Simulation summary

When an O atom (bonded to 2 In and 1 Zn; 2.90 Å from the defect) at an O vacancy holding two H (charge +2; as one H on metal and a hydroxyl; the missing O was bonded to 1 In, 1 Ga and 2 Zn; nearest metals Ga at 1.8 Å, Zn at 2.1 Å, In at 2.5 Å, Zn at 2.9 Å and Zn at 3.5 Å) in a-InGaZnO (In:Ga:Zn = 4:2:3) is calculated with r2SCAN (remark: such values missed their lab check; a learned potential made the glass), the ¹⁷O quadrupolar coupling constant C_Q is 4.35 MHz and the electric field gradient asymmetry parameter is 0.54.
We ran RPBE on a single Ta adatom on bare TiN(111), ending in Ti (unreacted with the surface) (remark: the same calculation in r2SCAN+rVV10 missed its lab check; the program warned about an electronic state; the slab's magnetism may be an artefact) and found that its E$_{bind}$ vs. free atom (> 0 if bound) is 5.53 eV.
When the point defect N$_\text{F}$ in sellaite (MgF$_{2}$) is calculated with G₀W₀@r2SCAN + r2SCAN relaxation energies (remark: the host's gap may be too narrow; not converged with the cell's size; not checked against measurements), the (2-/1-) level relative to the valence band maximum is 10.53 eV.
We ran r2SCAN-D4//ωB97X-D3(BJ) on the gas-phase dissociative ionization e⁻ + CH2FCH=CH2 → allyl + F⁺ + 2 e⁻ (parent molecule: 3-fluoropropene, allyl: allyl radical) and found that its thermochemical threshold E$_{th}$(0 K) is 21.44 eV.
We ran r2SCAN+rVV10 on a surface Rh atom (bonded to H and 9 Rh; level with the adsorbate-free surface's top heavy atom; one of 2 alike) beside reacted SiH2I2 (split into SiH (on Rh), H (on Rh) and 2 × I (on Rh)) on clean Rh(111) surface (adsorbate coverage of 1.01 per nm²) (remark: other products may be lower) and found that its Rh-H bond distance is 1.87 Å, its min. Rh-Rh bond distance is 2.65 Å and its longest Rh–Rh bond length is 2.71 Å.
We ran PBE0-D3(BJ) on r2SCAN+rVV10 geometries on the reaction Si-CH3 + HCl → Si-Cl + CH4 of one molecule with one Si-CH3 bond in hydrogenated amorphous SiC with 42 atomic percent hydrogen (simulated as Si$_{40}$C$_{44}$H$_{60}$) (at one 1.87 Å bond picked for a low transition state, with the attacked Si bonded to 1 H and 3 C, and the leaving C to 3 H and 1 Si at angles of 107°, 112° and 114° to the bond) (remark: not checked against measurements; the glass is a bond-switching model) and found that its ΔE(free molecule + empty glass → pre-reaction complex) is -0.08 eV.
We ran PW6B95-D3(BJ)//ωB97X-D3(BJ) on the gas-phase reaction SiCl(CH3)3 + Si(NH2)4 → Si(CH3)3(NHSi(NH2)3) + HCl (second reactant: a molecular model of an amino group; surface modeled: silicon nitride) (remark: not checked against measurements) and found that its ΔH of reaction at 298 K is 42.7 kJ mol⁻¹.
We ran r2SCAN with semicore states on an O atom (bonded to 3 In and 1 Ga at 1.94 to 2.29 Å) in a-InGaZnO (In:Ga:Zn = 3:1:2) (quenched, defect-free, sample ID 6) (remark: such values missed their lab check; a learned potential made the glass) and found that its ¹⁷O quadrupolar coupling constant C_Q is 2.22 MHz.
When the C$_\text{O}$–C$_\text{O}$ center in monoclinic Ga$_{2}$O$_{3}$ (charge -1, spin 1/2, on the O site with 3 Ga at a mean 1.87 Å and the O site with 3 Ga at a mean 1.87 Å, about C2h symmetry, nucleus: O with 3 Ga at 1.83 to 1.96 Å, 3.18 Å from the atom with the most spin, mean of 4 alike) is calculated with PBEsol on HSE06 geometries, the ¹⁷O A$_{iso}$ is -0.45 MHz, the uniaxial hyperfine constant b of the oxygen-17 nucleus (A∥ = a + 2b) is -1.17 MHz, the ¹⁷O quadrupole coupling constant is 4.94 MHz and the spin density integrated over the atom's Voronoi cell is 0.007 electrons.
We ran r2SCAN on a Zn atom (bonded to 4 O; 3.43 Å from the defect) at an O vacancy holding one H (charge -1; as H on metal; the missing O was bonded to 3 In and 1 Zn; nearest metals Zn at 1.8 Å, In at 2.2 Å, In at 2.7 Å, In at 2.8 Å and In at 3.4 Å) in a-InGaZnO (In:Ga:Zn = 2:1:1) (remark: such values missed their lab check; a learned potential made the glass; it may ionize in a larger cell; metals trap two of the electrons, and in HSE06 such forms are almost never as stable as charge +1) and found that its ⁶⁷Zn C_Q is 24.9 MHz and its electric field gradient asymmetry parameter is 0.52.
We ran transition-state theory on HSE06-D3(BJ)//r2SCAN+rVV10 on the reaction O-H* + SiMe3Cl → O-SiMe2Cl* + CH4 (first ligand exchange) on low-cristobalite SiO$_{2}$(101) with 4.9 single silanol groups per square nanometre (A = 1.63 nm² per surface cell) (remark: r2SCAN+rVV10 missed its lab check on barriers; a lower path may exist; other bonds change too) and found that its log k (base 10, s⁻¹) referenced to the adsorbed state, T = 300 °C is -4.4 and its log k (base 10, s⁻¹) referenced to the adsorbed state, T = 400 °C is -2.0.
When the bond-cleaving attack of F⁻ in water on the Zr–N bond of ZrF$_{3}$-NHZr(OH)$_{3}$ (a model cluster for an oxidized Zr nitride surface) (3 additional explicit water molecules, 1 M etchant, pathway in which the metal first binds the incoming group) is calculated with ωB97M-V/SMD//B3LYP-D4 (remark: this method missed its lab check; the metal has fewer neighbors than in many solids, so may react far more easily than its film; the metal may hold too few waters; ωB97M-V's barriers on metals are below measured ones; forms with a further bridge, which can be much lower, were left out), the ΔG‡ at 25 °C (maximum rise in G from the reactants or any prior minimum) is 84.0 kJ mol⁻¹ and the log10 of the Eyring rate constant per bond (s⁻¹) at 25 °C and 1 M etchant is -1.9.